Calculated properties

r2SCAN+U run on W2O5 in C2/c, #15 finished: crystal density = 9.02 g/cm3
r2SCAN meta-GGA run on Ac2Fe2GeSi3 in Amm2, #38 finished: crystal density = 7.25 g/cm3, E_coh per atom = 4.74 eV per atom, DOS at the Fermi level = 0.273 per eV per atom
r2SCAN meta-GGA run on ZrFe5Ge in Cmcm, #63 finished: crystal density = 7.90 g/cm3, energy relative to competing phases = 212 meV per atom, E_coh per atom = 4.75 eV per atom, DOS at the Fermi level = 0.61 per eV per atom
r2SCAN meta-GGA run on Zn3WO5 in P1, #1 finished: crystal density = 7.18 g/cm3, energy relative to competing phases = 70 meV per atom, E_coh per atom = 4.69 eV per atom, DOS at the Fermi level = 0.03 per eV per atom
r2SCAN meta-GGA run on Ni9Ge in Amm2, #38 finished: crystal density = 9.29 g/cm3, energy relative to competing phases = 59 meV per atom, E_coh per atom = 4.61 eV per atom, DOS at the Fermi level = 1.45 per eV per atom
r2SCAN+rVV10 run on IrPtSnSiSb in P2_1, #4 finished: crystal density = 11.30 g/cm3, energy relative to competing phases = 42 meV per atom, E_coh per atom = 5.50 eV per atom, DOS at the Fermi level = 0.30 per eV per atom
r2SCAN+rVV10 run on B2O2S in I41/amd finished: crystal density = 1.47 g/cm3, energy relative to competing phases = 130 meV per atom, E_coh per atom = 6.03 eV per atom
r2SCAN+rVV10 run on NiRh4Bi5 in C2/c, #15 finished: crystal density = 12.30 g/cm3, energy relative to competing phases = 33 meV per atom, E_coh per atom = 4.25 eV per atom, DOS at the Fermi level = 0.61 per eV per atom
r2SCAN+U run on Lu2Cu2O7 in Fd-3m, #227 finished: crystal density = 8.23 g/cm3, energy relative to competing phases = 179 meV per atom, DOS at the Fermi level = 0.32 per eV per atom
r2SCAN+rVV10 run on BiGaTiS5 in P3 finished: crystal density = 4.53 g/cm3, energy relative to competing phases = 50 meV per atom, E_coh per atom = 4.15 eV per atom, DOS at the Fermi level = 0.02 per eV per atom
r2SCAN meta-GGA run on CsRe4O12 in Im-3m, #229 finished: crystal density = 7.97 g/cm3, energy relative to competing phases = 196 meV per atom, E_coh per atom = 5.47 eV per atom, DOS at the Fermi level = 0.27 per eV per atom
r2SCAN+rVV10 run on MgWMo2Se6 in C2/m finished: crystal density = 7.13 g/cm3, energy relative to competing phases = 101 meV per atom, E_coh per atom = 4.58 eV per atom